TlO₄N (Pcca)
functional: r2SCAN+rVV10
theoretical density: 6.79 g/cc
energy relative to the most stable decomposition products: 77 meV per atom
cohesive energy of the solid: 3.56 eV atom⁻¹

Lu₃InSe₆ (lutetium indium selenide) (Fdd2)
functional: GGA-PBEsol
theoretical density: 7.08 g/cc